With r²SCAN+rVV10, we obtain for a surface Ru atom (bonded to H and 9 Ru; level with the adsorbate-free surface's top heavy atom) beside intact adsorbed Hf(OiPr)4 on clean Ru(0001) (coverage 0.63 per nm²) a ruthenium–hydrogen bond length of 2.06 Å, a shortest Ru–Ru bond length of 2.55 Å and a d_max(Ru–Ru) of 2.73 Å.